First-principles data

| Compound | Case | Functional | Remark | θ$_{eq}$(200 °C, 10 Pa O$_2$) [per nm²] | θ$_{eq}$(300 °C, 10 Pa O$_2$) [per nm²] | θ$_{eq}$(400 °C, 10 Pa O$_2$) [per nm²] |
|---|---|---|---|---|---|---|
| an adlayer of atomic O on Ir(100) | 1.19 nm² cell | harmonic free energies on r2SCAN+rVV10//rev-vdW-DF2 | rough, and ignores reactions | 13.4 | 13.4 | 13.4 |